First-principles data

1. Sb_6 cluster supported on a WS₂ monolayer, unreacted with the surface: r²SCAN+rVV10 (remark: this method missed its lab check; the flat form isn't level) energy of the heaped or upright form less the flat-lying form -1.92 eV
2. cubic yttrium(III) oxide, Ge substituting for Y, charge +1, on the Y site with 6 O at 2.25 to 2.33 Å, atom: Y with 6 O at 2.21 to 2.54 Å, 4.0 Å from the defect: r²SCAN ΔSCF (remark: such values missed their lab check, which had only other elements) core-level Y 3d binding-energy shift (relative to the same site in the perfect crystal) 0.56 eV, core-level Y 3d binding-energy shift (relative to the mean over Y's sites in the perfect crystal) 0.54 eV, initial-state part of the Y 3d shift (relative to the same site in the perfect crystal) 0.59 eV, final-state (screening) part of the Y 3d shift (relative to the same site in the perfect crystal) -0.03 eV
3. tantalum phosphide (TaP) (I4₁md), free-standing 0.43 nm thick (112) film, 4 atomic layers, unlike faces with the top one Ta-terminated, 300 K, current along [1-10]: PBEsol on rescaled r²SCAN geometries (remark: not checked against measurements; very sensitive to the Fermi level) ballistic conductance per width 0.347 G₀/nm, ballistic conductance per cross-sectional area 0.0622 ×10¹⁵ S/m², ratio to the bulk's ballistic conductance per area 1.15, ratio to the bulk's conductivity (at the same constant relaxation time) 0.519
4. CH₃CHOH(ads) → CH₃CHO(ads) + H(ads) on the Rh(111) surface: optB88-vdW//rev-vdW-DF2 (remark: the same calculation in rev-vdW-DF2 missed its lab check) activation barrier from the adsorbed reactant 0.73 eV
5. gas-phase reaction SiMe3(iBu) → SiHMe3 + Me2C=CH2: PBE0-D3(BJ) (remark: not checked against measurements) activation enthalpy at 298 K (one step) 328.8 kJ/mol, activation entropy at 298 K and 1 bar (one step) -9 J/(mol K)
6. amorphous SiO2 with 4.1 OH per nm², reaction O-H* + Ru(EtCp)2 → O-Ru(EtCp)* + EtCpH (Ru(EtCp)2 = bis(ethylcyclopentadienyl)ruthenium) at a full inhibitor layer of CF3COOH (bound by CF3COOH + OH* → C2O2F3* + H2O; 3.4 per nm²), 1.45 nm² cell, gas at 10 Pa: transition-state theory on optB88-vdW//r²SCAN+rVV10 (remark: not checked against measurements; a higher saddle may lie on the way; crowded by its periodic images; from a constrained structure, not a true saddle; one patch of a glass that a learned potential made; the slab has a lower form; with estimated vibrations) log10 of the rate constant of the reaction from the adsorbed state in s⁻¹ (250 °C) -21.6
7. clean NiAl(110) surface after uptake of 4.3 I atoms/nm², removal of one surface atom as Ni(g), 0.92 nm² cell: rev-vdW-DF2//r²SCAN+rVV10 (remark: not checked against measurements; an upper bound) removal energy (at the easiest site found, with any ligands taken from the surface) 5.69 eV
8. low-density non-crystalline InGaZnO₄ (mass density 5.53 g/cm³), O atom (bonded to 3 In at 2.00 to 2.10 Å), defect-free, quenched sample 3: r2SCAN (remark: such values missed their lab check; a learned potential made the glass) quadrupole coupling C_Q of ¹⁷O 6.16 MHz, field-gradient asymmetry η 0.44
9. monoclinic ZrO2 (P21/c), Mo on Zr's site, net spin 1 μB at charge +1 and 2 μB at charge 0: DD-r²SCAN (remark: the host also self-traps holes; such values missed their lab check) vertical emission energy if radiative (hole capture at charge 0) 1.89 eV, vertical photoionization energy (hole release from charge +1) 3.99 eV
10. one F atom on free-standing monolayer h-BN with a four-atom hole (one N and its three neighbours) whose 6 rim atoms are replaced by O: r²SCAN+rVV10 (remark: r2SCAN+rVV10 missed the one such barrier measured) barrier to pass through the sheet from where it lands 1.70 eV, energy relative to the free atom (at the transition state for passing through) -0.13 eV, energy relative to ½ F2 (at the transition state for passing through) 0.72 eV, energy relative to an adatom on the pristine sheet (at the transition state for passing through) 1.50 eV
11. clean 2×1-reconstructed Si(001) surface with one C impurity just beneath the reaction site, reaction Si2H6(g) → Si2H5* + H* (dissociative adsorption) at the two atoms of one dimer (bare Si and bare Si), 2.36 nm² cell: transition-state theory on RPBE//r²SCAN+rVV10 (remark: r2SCAN+rVV10 missed its lab check on barriers) log10 of the rate of crossing the barrier in s⁻¹ (from the gas at 1 Torr, per free site, 400 °C) -0.8, log10 of the rate of crossing the barrier in s⁻¹ (from the gas at 1 Torr, per free site, 600 °C) -0.2, log10 of the rate of crossing the barrier in s⁻¹ (from the gas at 1 Torr, per free site, 800 °C) 0.2, log10 of the rate of crossing the barrier in s⁻¹ (from the gas at 1 Torr, per free site, 1000 °C) 0.5
12. aqueous [V(NH3)(H2O)5]³⁺, octahedral, triplet: B3LYP-D4/C-PCM with 12 explicit outer waters mean bond length from V to ammonia 2.122 Å, mean bond length from V to water 2.028 Å, number of hydrogen bonds donated to the outer waters 11, number of hydrogen bonds accepted from the outer waters 1